Computed values

amorphous SiO$_2$ with a free OH density of 1.4 nm⁻², etch step (*O)2SiF2 + HF(g) + NH3(g) → (*O)SiF3 + *OH + NH3(g) (HF breaking the Si-O back bond, with NH3 as the proton's relay; once the site has reacted with 1 HF), attack on the 1.60 Å bond of the Si with pre-reaction bonds to F (1.58, 1.58 Å) and O (1.59, 1.60 Å), in a cell of 1.45 nm² by HSE06-D3(BJ)//r2SCAN+rVV10 (remark: one patch of a glass that a learned potential made; one site of one small amorphous model; the surface is metastable, as it has a lower form) → calculated band gap of the thin slab before the reaction step, including surface states 7.01 eV, energy of the highest occupied state of the initial slab, referenced to vacuum -9.08 eV, lowest unoccupied level of the slab relative to the vacuum level before reaction -2.07 eV, calculated post-step slab gap (thin slab, incl. surface states, free of gaseous products) 7.09 eV, highest occupied energy level of the slab relative to vacuum after the reaction step and removal of any gaseous product -9.08 eV, bottom of the slab's unoccupied states relative to vacuum at the end of the step, with any evolved gas removed -1.99 eV